Computed values

At the r2SCAN molecular dynamics level, one impact of a neutral 25 eV Ar atom on bare monoclinic HfO2(-111) (incident along the normal, on a line that passes 0.83 Å from O 1.0 Å below the top and 1.46 Å from Hf 1.5 Å below the top, slab at 0 K, depths below the host's highest atom, negative above it) (remark: one trajectory, not a mean) shows an increase in potential energy at t = 37.7 fs of 14.32 eV, an increase in potential energy at t = 53.6 fs of 13.31 eV, an increase in potential energy at t = 78.8 fs of 14.63 eV, an increase in potential energy at t = 102.8 fs of 14.84 eV, an increase in potential energy at t = 144.8 fs of 14.35 eV and an increase in potential energy at t = 165.8 fs of 14.56 eV.

According to rev-vdW-DF2, CCN* → CN* + C* on Ru(0001) (remark: not checked against measurements) has a reaction energy for separately adsorbed reactants and products of -0.72 eV.

At the r2SCAN meta-GGA level, an O vacancy (charge +1; the missing O was bonded to 3 In and 1 Zn; nearest metals In at 2.1 Å, Zn at 2.2 Å, In at 2.2 Å, In at 2.6 Å and Ga at 3.3 Å) in non-crystalline In–Ga–Zn oxide with [In]:[Ga]:[Zn] = 2:1:1 (remark: not checked against measurements; a learned potential made the glass; it may ionize in a larger cell; this form is never the stable one in HSE06) shows a second-moment width √M2 of the full In, Ga and H ESR hyperfine envelope of 214.7 mT, a standard deviation of the complete electron paramagnetic resonance line shape from hyperfine coupling to all indium, gallium and hydrogen nuclei but the single largest contributor of 143.3 mT and a spin-density participation ratio normalised to a cell of about 170 atoms of 0.117.

According to PBE0-D3(BJ)/SMD//B3LYP-D4, the cleavage of the Si–N bond in the silicon nitride model cluster Si(NHSiH3)2(OH)-NHSiH3 by aqueous OH⁻ in the presence of N(CH3)4⁺ (associative mechanism, 3 additional explicit waters, preformed etchant complex at 1 mol/L) (remark: this method missed its lab check; in ωB97M-V/SMD it lies below a neighboring minimum, so is no barrier from that side) has a ΔG(TS3, Si–N cleavage) vs. separated reactants at 25 °C of 44.7 kJ/mol.

At the DFT (PBEsol) level, C54 TiGe2 (space group Fddd) (with a the shortest axis and c the longest) (remark: not checked against measurements) shows a Sharvin conductance per unit area through the (111) plane of 0.553 ×10¹⁵ S/m² and a ballistic conductance per area, mean over all planes of 0.540 ×10¹⁵ S/m².

At the rev-vdW-DF2 level, HCHO adsorbed on Al-terminated Al3Ti(110) (remark: this method missed its lab check) shows a chemisorption or physisorption energy (negative if bound) of -1.60 eV and a formation energy taking CH4(g), H2O(g) and H2(g) as reference states of 0.74 eV.

According to LAK, Hf3AlN (space group Cmcm) (r2SCAN structure, axes a < c < b) has a ρλ along the a axis at constant λ of 8.08 ×10⁻¹⁶ Ω m², a (ρ₀λ)_b, constant mean free path of 56.6 ×10⁻¹⁶ Ω m², a (ρ₀λ)_c, constant mean free path of 18.9 ×10⁻¹⁶ Ω m² and a ρλ product (constant mean free path, from the direction-averaged conductivity) of 15.4 ×10⁻¹⁶ Ω m².

According to ωB97M-V//PBE0-D3(BJ), the gas-phase reaction ZnCl(OMe) → ZnHCl + HCHO (remark: not checked against measurements) has an enthalpy of reaction at 298 K of 94.9 kJ/mol, a ΔrG (298 K, 1 bar) of 55 kJ/mol, a ΔrG (500 K, 1 bar) of 26 kJ/mol and a ΔrG (700 K, 1 bar) of -2 kJ/mol.